Compound, Symmetry, System, Theory, Remark, Result, measured
Ba2AuCu3As4, "C222, no. 21", "P substitutional on As (site 1 of 3), 1 in 12", DFT (PBEsol), -, substitution energy 0.03 eV, -
PdAu, -, "(100) slab, about 9 Å thick ({0001} on the underlying hexagonal axes)", TM, -, computed band gap 0.00 eV, -
LaPt4CuGa2, "R-3m, no. 166", -, PET-OMat-S (machine-learned potential), -, atomic volume 17.8 Å³ per atom, -
CaAlSiN3, P21, "neutral Si vacancy, 36-atom cell", GW (G₀W₀@r2SCAN), -, computed maximum bandgap in the neighbourhood of the Fermi energy 2.418 eV; computed HOMO-LUMO energy gap ΔE_HL 1.385 eV, "undoped CaAlSiN3 (orthorhombic, Cmc21): band gap = 4.91 eV"
ZnSiO3, Ibam, -, DFT (PBEsol), "doubtful: the cells may differ in a second way, such as a distortion that only some of them made, so their differences needn't come from the stated change", hole effective mass (harmonic mean over directions) 1.584 m_e, -
In3BiTe4, "Pmmn, no. 59", "Zn substitutional on In (site 2 of 2), 1 in 12", DFT-LDA, doubtful: it includes the strain energy of another functional's geometry, substitution energy 0.43 eV, -
Fe2CoNi, R3m, "(11-20) surface, 6.2 Å film", HISS, -, computed band gap 0.00 eV, -
Sc5TiAs6, "C2/m, no. 12", -, DFT (PBEsol), -, electronic density of states near the Fermi level (within about 0.4 eV) 0.296 states/eV per atom; G_VRH 59.99 GPa; Hill Young's modulus E_H 149.5 GPa; ν_VRH 0.246; polycrystalline P-wave velocity 5.850 km/s; polycrystalline shear wave velocity 3.394 km/s, -